## Ge₂Te₃ (C2/c, monoclinic)
DFT-r2SCAN results
ρ: 4.84 g/cm³
E_compound − E_competing phases: 4 meV/atom
E_coh: 2.97 eV per atom